Computed values

## SrCa₅P₃At₃ (Cm, No. 8), 4.5 GPa
LAK results
theoretical smallest direct gap: 2.309 eV

## K₃F₂Cl (P3̄m1, No. 164)
B3LYP results
theoretical smallest direct gap: 6.356 eV